DFT results

hybrid DFT (HSE06) gives CaAl2O4 [P21/m] an E_form of -3.20 eV atom⁻¹. In the lab, CaAl2O4 (orthorhombic) shows a formation enthalpy of -2326 kJ/mol, or -3.444 eV/atom. DFT (r2SCAN) predicts that Al4Ga2InN10Sc3 [C2] has an E_form of -1.31 eV atom⁻¹. rMS-RPBEl gives Pd5AuAl6 [P2/m] (remark: doubtful: it includes the strain energy of another functional's geometry) an E_form of -0.88 eV atom⁻¹. DFT (r2SCAN) gives SrCuSn2 [Cmcm] an E_form of -0.47 eV atom⁻¹. SOGGA predicts that Au2Pb4Sr3 [C2/m] has an E_form of -0.47 eV atom⁻¹. DFT-PBEsol predicts that Cd2S3SeZn2 [Fmm2] has an E_form of -0.69 eV atom⁻¹. DFT (r2SCAN) predicts that Ag4MgPd5 [P4/mmm] has an E_form of -0.21 eV atom⁻¹. MACE-MPA-0 (machine-learned potential) predicts that ScZr2Ni2 [P4/mbm] has an E_form of -0.35 eV atom⁻¹. SOGGA gives Ta2TeSe2 [Pm] (remark: doubtful: it includes the strain energy of another functional's geometry) an E_form of -0.63 eV atom⁻¹. BEEF-vdW predicts that Al2MoN2Zr3 [P3m1] (remark: doubtful: it includes the strain energy of another functional's geometry) has an E_form of -0.83 eV atom⁻¹. PET-OMat-S (machine-learned potential) gives Ag4Au5Cu [P2/m] an E_form of -0.06 eV atom⁻¹. PET-OMAD-S (machine-learned potential) predicts that a freestanding sheet of ordered In0.5Ga0.5Te [P-3m1] (number of layers: 1) (remark: doubtful: it includes the strain energy of another functional's geometry) has an E_form of -0.26 eV atom⁻¹. DFT-PBEsol predicts that Pd2Te [I4/mmm] has an E_form of -0.29 eV atom⁻¹. rVV10 predicts that a freestanding sheet of Se8SnTi2Zr [C2/m] (number of layers: 1) has an E_form of -0.79 eV atom⁻¹. hybrid DFT (HSE06) gives BeGeN2 [Pna21] an E_form of -0.69 eV atom⁻¹. optB88-vdW predicts that Ca3In3Pt2 [P-62m] (remark: doubtful: it includes the strain energy of another functional's geometry) has an E_form of -0.72 eV atom⁻¹.